WAs2 (Cmc2_1) (uniaxial strain ε = -1.5% along [001]) was studied in r²SCAN, where its lattice constant a equals 3.318 Å, its lattice constant b equals 11.76 Å, its lattice constant c equals 5.227 Å, its density equals 10.86 g/cm³, its mean distance to the nearest neighbour equals 2.457 Å and its shortest distance from As to its first shell of neighbours equals 2.389 Å.
V3PdCu (I4mm) ((001)-plane biaxial strain: -3%) was studied in r²SCAN, where its lattice constant a equals 2.931 Å, its lattice constant c equals 15.08 Å, its density equals 8.272 g/cm³, its mean distance to the nearest neighbour equals 2.541 Å, its shortest distance from V to its first shell of neighbours equals 2.509 Å and its longest distance from V to its first shell of neighbours equals 3.216 Å.
MgZr3N (Pm-3m) was studied in r²SCAN, where its lattice constant a equals 4.519 Å, its density equals 5.616 g/cm³ and its mean distance to the nearest neighbour equals 2.446 Å.
Within r²SCAN, La9Co2NiBi3 (P-3m1) is found to have a lattice constant a of 7.562 Å, a lattice constant c of 9.276 Å, a density of 7.424 g/cm³, a mean distance to the nearest neighbour of 2.881 Å, a shortest distance from Co to its first shell of neighbours of 2.649 Å and a longest distance from Co to its first shell of neighbours of 2.665 Å.